With RPBE-D3//r2SCAN+rVV10, we obtain for CO2 adsorbed on bare wurtzite ZnO(10-10) (coverage 0.75 per nm², intact) an adsorption energy (negative if bound) of -0.80 eV.

With r2SCAN+rVV10//rev-vdW-DF2, we obtain for SiCl4(ads) → SiCl3(ads) + Cl(ads) over Si-precovered (14.4 per nm²) Ru/Si-terminated RuSi(110) of the CsCl type (0.97 nm² surface supercell) (remark: the same calculation in rev-vdW-DF2 missed its lab check on clean surfaces' barriers; DFT didn't follow the whole path; the clean surface's value is doubtful; it binds differently on the clean surface) an energy of the transition state less that on the clean surface, both relative to the gas of 0.47 eV.